Simulation summary

ScGaAl2N4 [Pm]; r²SCAN; formation enthalpy -1.4 eV per atom
LaYCo [Immm], -0.8% uniaxial strain along [100]; GGA-PBEsol; frequency of the lowest Γ-point optical mode (negative values denote imaginary frequencies) 56.84 cm^-1